Calculated properties

## PbSnO2 in P4/nmm, sheet, 3 layers
LDA results
remark: doubtful
ionisation energy: 3.7 eV

## CsRbSiBrI$_5$(010) surface in Imm2, 11.9 Å film
PBEsol results
ionisation energy: 5.5 eV

## GaAl$_2$PAs$_2$(010) surface in Imm2, 18.0 Å film
HSE06@PBE results
ionisation energy: 5.7 eV

## Be$_3$ZnS$_2$Se$_2$(11$\bar{2}$0) surface in R3m, 9.0 Å film
WC results
ionisation energy: 5.9 eV

## HAlS2, sheet
HSE06@PBE results
ionisation energy: 6.0 eV

## Mo2SeTe3, sheet
LDA results
remark: doubtful
ionisation energy: 4.7 eV

## phenacite-type germanium nitride(0001) surface, 7.7 Å film
PBE results
ionisation energy: 5.7 eV

## AlB$_3$P$_2$As$_2$(11$\bar{2}$0) surface in R3m, 3.4 Å film
PBE+D3(BJ) results
ionisation energy: 5.4 eV

## KTiPBr(11$\bar{2}$0) surface in R3m, 3.8 Å film
LDA results
ionisation energy: 3.2 eV

## ordered Ge$_{0.5}$Si$_{0.5}$O$_2$(110) surface in C222$_1$, 10.2 Å film
vdW-DF-cx results
remark: doubtful: a label or description may not fit the structure that was computed
ionisation energy: 8.5 eV

## ordered Sn$_{0.5}$Ge$_{0.5}$O$_2$(100) surface in Cmmm, 13.1 Å film
PBE0@PBE results
ionisation energy: 9.7 eV

## SnOS in P213, (001) surface, 11.5 Å film
LDA results
ionisation energy: 6.4 eV

## Ga2O3, (100) film, about 12 Å thick, with Al for the outermost Ga
HSE06@PBE results
ionisation energy: 8.0 eV

## orthorhombic MgSiN2 in Pna21, (010) surface, 12.9 Å film
PBEsol results
ionisation energy: 5.5 eV

## ordered WS$_{1.5}$Se$_{0.5}$ in Cm, ultrathin sheet, 2 layers
PBE results
remark: doubtful
ionisation energy: 5.5 eV

## 6H-zinc sulfide(10$\bar{1}$0) surface, 10.9 Å film
WC results
ionisation energy: 5.1 eV
observed: ZnS (phase not stated): ionisation energy = 7.5 eV

## GaBP2 in R3m, (11-20) surface, 7.0 Å film
LDA results
ionisation energy: 5.6 eV

## ZnSnAsSb in R3m, (11-20) surface, 10.6 Å film
PBEsol results
ionisation energy: 4.9 eV

## ordered SnS$_{1.5}$Se$_{0.5}$, neutral Se vacancy (VSe) in a sheet, 36-atom cell
PBEsol results
ionisation energy: 5.8 eV

## ordered CdS$_{0.8}$Se$_{0.2}$(100) surface in Imm2, 4.2 Å film
HSE06@PBE results
ionisation energy: 6.6 eV

## InAl$_2$P$_3$(100) surface in Imm2, 8.0 Å film
PBE results
ionisation energy: 5.6 eV

## MgIn2TiN4 in P-6m2, (11-20) surface, 7.0 Å film
PBE results
ionisation energy: 4.7 eV

## NaSbO2 in C2/c, (001) surface, 8.7 Å film
LDA results
ionisation energy: 4.8 eV

## zinc-blende Si$_{0.5}$Ge$_{0.5}$(110) surface in F$\bar{4}$3m, 11.9 Å film, hydrogen-capped
HSE06@PBE results
ionisation energy: 4.8 eV

## cristobalite-type boron arsenate(100) surface, 6.9 Å film
PBE+D3(BJ) results
ionisation energy: 7.0 eV

## Sb$_2$AsClBr$_2$ in Pmn2$_1$, ultrathin sheet, 2 layers
PBEsol+D3(BJ) results
remark: doubtful: the cells may differ in a second way, such as a distortion that only some of them made, so their differences needn't come from the stated change
ionisation energy: 5.4 eV

## In3PAs2 in C2221, (110) surface, 5.7 Å film
PBEsol results
ionisation energy: 4.8 eV

## Mo3Te4Se2, sheet
WC results
ionisation energy: 5.0 eV

## HfZrS4 in C2/m, sheet, 1 layer
PBE+D3(BJ) results
ionisation energy: 6.4 eV

## Si2CGe in P3m1, (11-20) surface, 6.9 Å film
r2SCAN results
ionisation energy: 4.6 eV

## zinc-blende aluminum phosphide(110) surface, 7.7 Å film
LDA results
ionisation energy: 5.9 eV

## argutite (germanium dioxide), (100) face, 11.1 Å film
LAK results
ionisation energy: 8.9 eV